According to PBEsol on r2SCAN+rVV10 geometries, a free-standing (-111) film of 4 cation layers cut from monoclinic (P21/c) Hf0.5Zr0.5O2 (Hf and Zr in alternate planes, bare) (remark: not checked against measurements) has a surface formation energy (mean of both faces) of 1.13 J m-2, an E − E(bulk monoclinic P21/c) of 386.3 meV per cation and an absolute vacuum-level difference between the two surfaces of 0.01 eV.

According to LDA on r2SCAN+rVV10 geometries, a freestanding (111)-oriented ZrO₂ thin film 4 cation layers thick, cut from the ferroelectric orthorhombic Pca2_1 phase (polarization along c, 1 F⁻ adsorbed on the positive surface and 1 O replaced by F on the negative surface per 46 Å² cell) (remark: not checked against measurements) has a surface formation energy (mean of both faces, relative to the crystal and free HF and H2O at 0 K) of 0.95 J m-2, an excess energy over the bulk monoclinic (P21/c) polymorph and free HF and H₂O molecules at 0 K of 381.1 meV per cation, a ΔE_bulk of the parent phase relative to the m-phase (P21/c) of 40.1 meV per cation, a surface charge-pair formation energy E_f with respect to the clean film (per pair, HF in, H₂O out, favorable if negative) of -3.133 eV and a vacuum level on the side the polarization points toward minus that on the opposite side of 0.27 eV.

At the one-shot HSE06 on r2SCAN+rVV10 orbitals and geometries level, a Pbcn HfO₂ (100) slab in vacuum (6 cation layers) (hkl in the 4.9 × 5.7 × 5.2 Å cell setting, NH-for-O substitution at 1 per 30 Å² on each face) (remark: not checked against measurements) shows a surface formation energy (mean of both faces, relative to the crystal and free NH3 and H2O at 0 K) of 2.65 J m-2, an excess energy over the bulk monoclinic (P21/c) polymorph and free NH₃ and H₂O molecules at 0 K of 882.8 meV per cation, a ΔE_bulk of the parent phase relative to the m-phase (P21/c) of 65.4 meV per cation and a total-energy change per substitution of NH for O on the bare film, with uptake of NH₃ and release of H₂O (negative when energetically favoured) of 1.292 eV.

According to r2SCAN+rVV10, a free-standing rutile (P42/mnm) SnO₂(101) slab with 6 cation layers (bare slab, in-plane cell relaxed, areas from the unrelaxed cell) (remark: not checked against measurements) has a surface formation energy (mean of both faces) of 1.90 J m-2, a relative energy with respect to the bulk rutile phase (P42/mnm) of 536.1 meV per cation and an absolute vacuum-level difference between the two surfaces of 0.00 eV.

According to PBEsol on r2SCAN+rVV10 geometries, a free-standing rutile (P42/mnm) TiO₂(101) slab with 6 cation layers (cell: 2×1, cell area: 50 Å², NH₃ uptake: 1 per face per cell) (remark: not checked against measurements) has a surface formation energy (mean of both faces, relative to the crystal and free NH3 at 0 K) of 0.69 J m-2 and an integral adsorption energy per NH₃, starting from the uncovered film (negative for exothermic uptake) of -1.361 eV.